Calculated properties

An O atom (neighbours Ga at 1.89 Å (which has 4 O), Zn at 2.06 Å (4 O), Zn at 2.08 Å (3 O), In at 2.17 Å (5 O); 2.83 Å from the defect) at interstitial H (charge -1; as H on metal; nearest metals Zn at 1.6 Å, Zn at 1.7 Å, Zn at 3.0 Å, Ga at 3.1 Å and Zn at 3.2 Å) in amorphous InGaZnO4 was studied in HSE06 ΔSCF on r2SCAN geometries (remark: not checked against measurements; a learned potential made the glass; usually not the lowest form at this charge; without the cell's charged background, about 0.2 eV higher per unit of positive charge), where its O 1s XPS binding energy shift vs. the mean over O atoms in the defect-free film equals 0.30 eV.